Computed values

Task: estimate the r2SCAN ΔSCF on r2SCAN+rVV10 geometries result for a surface Ti atom (bonded to H and 5 N; 0.1 Å below the adsorbate-free surface's top heavy atom; one of 2 alike) beside intact adsorbed SiH3(NMe2) on bare (100) face of TiN (coverage 0.86 per nm²) (remark: its lab check passed, but had no case like this; its calibration, in a metal, may not carry over).
Answer: Ti 2p3/2 binding energy (referenced to the Fermi level, calibrated to one measured line) 454.80 eV